DFT results

OH⁻ attack on the Ge-Ge bond of Ge(OGeH₃)(GeH₃)₂-GeH₃ in aqueous solution (cluster model of native-oxide-covered germanium), 1 M etchant, +3 explicit H2O, direct reaction, no adduct formed by PBE0-D3(BJ)/SMD//B3LYP-D4 (remark: this method missed its lab check; a structure keeps a stray imaginary mode) -> Gibbs energy of the intermediate relative to the separated reactants (with the bond broken and a new group on the center, 25 °C) 63.7 kJ/mol